{"formula": "hydroxylated hexagonal La2O3(0001), with 10.0 OH per nm²", "case": "Br atom (bonded to 2 La of the surface; accepting 2 H bonds from O) of reacted HBr (split into Br (on La) and H (on O)), coverage 0.83 per nm²", "xc": "r2SCAN on r2SCAN+rVV10 geometries", "remark": "one of several forms of this termination; the surface is metastable, as it has a lower form; other products may be lower; a little less sure, as it converged slowly", "final-state partial charge on Br from Bader analysis, including the charge of the core hole [e]": 0.02, "ΔN_Bader of the adsorbate (core-hole state minus ground state, overestimates charge transfer)": 0.20}